Computed values

crystal; symmetry; system; theory; remark; result
Pd2AuGa2; P4/mbm; (100) surface, 10.7 Å film; DFT-LDA; doubtful; density of states within about 0.2 eV of the Fermi level 0.471 states/eV per atom
orthorhombic Br1 Co1 Fe1 P1; #25; two-dimensional crystal, 4-layer slab; DFT-LDA; -; density of states within about 0.2 eV of the Fermi level 0.699 states/eV per atom
Hf2TaS5Te; P1; N substituting for S (site 2 of 5), 1 in 20; HSE06+D3(BJ); doubtful: the cells may differ in a second way, such as a distortion that only some of them made, so their differences needn't come from the stated change; density of states within about 0.4 eV of the Fermi level 0.136 states/eV per atom
cubic Ni3 Rh1; #221; (111) slab, 4.1 Å thick film; PET-OMat-S (machine-learned potential); -; surface energy 1.8 J/m²